DFT results

Ni2Cu3Ag3Al2 (Pm) was studied in DFT-r2SCAN, where its formation energy equals 0.10 eV/atom.
Mn4FeRu3Ni4In4 (P-43m) was studied in AM05 (remark: doubtful: it includes the strain energy of another functional's geometry), where its formation energy equals 0.10 eV/atom.
Within r2SCAN+rVV10, InB3N3Sb (P3m1) is found to have a formation energy of -0.47 eV/atom.
Within DFT-PBEsol, YRu (Pm-3m) is found to have a formation energy of -0.22 eV/atom.
Within GAM, PtSn2V2S10 (P-3m1) (remark: doubtful: it includes the strain energy of another functional's geometry) is found to have a formation energy of -0.21 eV/atom.
Sr2GeO4 (Ama2) was studied in MACE-MPA-0 (machine-learned potential), where its formation energy equals -2.62 eV/atom.
InGeP (P63mc) was studied in PET-OMAD-S (machine-learned potential), where its formation energy equals 0.03 eV/atom.
CaMgO4 (P-1) (P-1 configuration, 58% heteroatomic pairs) was studied in MACE-MPA-0 (machine-learned potential), where its formation energy equals -1.95 eV/atom.
Within DFT-PBEsol, Co2SiGe (P21) is found to have a formation energy of -0.49 eV/atom.
YLu2Cu3 (P4/mmm) was studied in SevenNet-l3i5 (machine-learned potential), where its formation energy equals -0.28 eV/atom.
Within PET-OMat-S (machine-learned potential), MnFeCo2Ni4 (Pmm2) is found to have a formation energy of -0.07 eV/atom.
Within rev-vdW-DF2, As2SO2 (P1) (P1 configuration, 44% heteroatomic pairs) is found to have a formation energy of -0.88 eV/atom.